DFT results

We ran HISS on a-Al2O3/a-In3GaZn2O8 interface with a nearby oxygen vacancy (5.2 Å into the amorphous Al2O3 from interface 1, total charge 0, reaction: the O vacancy + H2 → 2 H on its cations) (remark: one path at one site in one model; may include a change elsewhere in the stack; not checked against measurements) and found that its energy of the final state relative to the neutral site alone and H2 in the gas is -0.64 eV.